Task: estimate the r2SCAN result for a neutral Cl vacancy (site 4 of 5) in Li4CuCl5 (R3m) (40-atom cell).
Answer: average displacement of first-nearest-neighbor atoms away from the defect site -0.090 Å and maximum displacement of a host atom from its unrelaxed position 0.112 Å

Q: What does r2SCAN give for a neutral iridium vacancy defect (Vac_Ir) in Ti2Fe2IrRhAl2 (P-4m2) (32-atom supercell)?
A: The average displacement of first-nearest-neighbor atoms away from the defect site is -0.085 Å and the maximum displacement of a host atom from its unrelaxed position is 0.130 Å.

Q: What does r2SCAN give for a neutral Ta vacancy in Ta2Nb5 (I4/mmm) (35-atom cell)?
A: The average displacement of first-nearest-neighbor atoms away from the defect site is -0.148 Å and the maximum displacement of a host atom from its unrelaxed position is 0.160 Å.

Task: estimate the r2SCAN result for a neutral magnesium vacancy defect (Vac_Mg) in Mg3Y3IrAgCu (P3) (27-atom supercell).
Answer: average displacement of first-nearest-neighbor atoms away from the defect site -0.005 Å and maximum displacement of a host atom from its unrelaxed position 0.182 Å

Task: estimate the r2SCAN result for a neutral gold-on-zinc antisite defect (Au_Zn) in Au4AgZn2Al (R-3m) (32-atom supercell) (remark: doubtful: a label or description may not fit the structure that was computed).
Answer: average displacement of first-nearest-neighbor atoms away from the defect site 0.035 Å

Q: What does r2SCAN give for a neutral indium-on-arsenic antisite defect (In_As) (site 1 of 2) in In4NAs2Sb (R3m) (32-atom supercell)?
A: The average displacement of first-nearest-neighbor atoms away from the defect site is 0.128 Å and the maximum displacement of a host atom from its unrelaxed position is 0.153 Å.

Q: What does r2SCAN give for a neutral Mg vacancy in Li2MgMnF6 (R3) (40-atom cell)?
A: The average displacement of first-nearest-neighbor atoms away from the defect site is 0.181 Å and the maximum displacement of a host atom from its unrelaxed position is 0.380 Å.

Q: What does r2SCAN give for a neutral Y vacancy in YZnAsO (R-3m) (32-atom cell)?
A: The average displacement of first-nearest-neighbor atoms away from the defect site is 0.289 Å and the maximum displacement of a host atom from its unrelaxed position is 0.335 Å.

Task: estimate the r2SCAN result for a neutral Pt-on-Sn antisite (9-fold site) in BaPtSn3 (I4mm) (25-atom cell).
Answer: average displacement of first-nearest-neighbor atoms away from the defect site -0.120 Å and maximum displacement of a host atom from its unrelaxed position 0.120 Å

Task: estimate the r2SCAN result for a neutral Pd vacancy (site 3 of 5) in MgSc3Pd12 (P4/mmm) (32-atom cell).
Answer: average displacement of first-nearest-neighbor atoms away from the defect site -0.034 Å and maximum displacement of a host atom from its unrelaxed position 0.059 Å

Q: What does r2SCAN give for a neutral tellurium vacancy defect (Vac_Te) (site 4 of 4) in Pb6Sn2Se3Te5 (Amm2) (32-atom supercell)?
A: The average displacement of first-nearest-neighbor atoms away from the defect site is -0.183 Å and the maximum displacement of a host atom from its unrelaxed position is 0.614 Å.

Q: What does r2SCAN give for a neutral boron vacancy defect (Vac_B) (site 2 of 2) in HgB4O7 (Pmn2_1) (48-atom supercell)?
A: The average displacement of first-nearest-neighbor atoms away from the defect site is 0.200 Å and the maximum displacement of a host atom from its unrelaxed position is 0.342 Å.